Computed values

* adsorbate-free W(110), surface W atom (bonded to 10 W, and to Cl of the adsorbate; level with the adsorbate-free surface's top heavy atom; one of 8 alike) beside reacted SnCl4 (split into Sn (on W) and 4 × Cl (on W)), adsorbate coverage of 0.88 per nm²: r2SCAN ΔSCF on r2SCAN+rVV10 geometries (remark: its lab check passed, but had no case like this; other products may be lower) core-level W 4f7/2 binding energy (from the Fermi level, calibrated to one measured line) 31.26 eV, core-level W 4f7/2 binding-energy shift (relative to the substrate's own line) -0.13 eV, initial-state part of the W 4f7/2 shift (relative to the substrate's own line) 0.01 eV, final-state (screening) part of the W 4f7/2 shift (relative to the substrate's own line) -0.14 eV